Calculated properties

## Co3 adsorbed on CH3-terminated α-cristobalite SiO2(101) (4.9 Si-CH3/nm²), lowest total energy among the structures sampled, no cluster-surface reaction
rev-vdW-DF2 results
remark: the same calculation in r2SCAN+rVV10 missed its lab check; an atom lies within the surface; rests on an intact structure that is metastable against reacting with the surface; a cluster reacted with the surface in this method; the flat form isn't level
energy gain per atom on clustering of isolated adatoms (positive if clustering is favourable): 1.66 eV
binding energy of one atom to the rest of the adsorbed cluster, relative to an isolated adatom (positive if bound): 2.27 eV
formation energy per atom relative to the bulk metal: 3.17 eV
average energy per atom needed to remove all atoms of the cluster from the surface to vacuum as free atoms: 2.00 eV

## Rh_3 cluster on TiN(111) with O at 100% of the next-layer N sites, lowest total energy among the structures sampled, no cluster-surface reaction
r2SCAN+rVV10 results
remark: this method missed its lab check; rests on an intact structure that is metastable against reacting with the surface; an idealized termination
energy gain per atom on clustering of isolated adatoms (positive if clustering is favourable): 0.55 eV
binding energy of one atom to the rest of the adsorbed cluster, relative to an isolated adatom (positive if bound): 1.27 eV
formation energy per atom relative to the bulk metal: 2.91 eV
average energy per atom needed to remove all atoms of the cluster from the surface to vacuum as free atoms: 2.88 eV

## a 6-atom Pd cluster on Si(111), with one CH3 on each top Si atom, lowest form found, unreacted with the surface
rev-vdW-DF2 results
remark: the same calculation in r2SCAN+rVV10 missed its lab check; may include a change of the surface itself; an atom lies within the surface; includes the cost of raising sunken adatoms to the surface; rests on an intact structure that is metastable against reacting with the surface
energy gain per atom on clustering of isolated adatoms (positive if clustering is favourable): -0.85 eV
binding energy of one atom to the rest of the adsorbed cluster, relative to an isolated adatom (positive if bound): -0.53 eV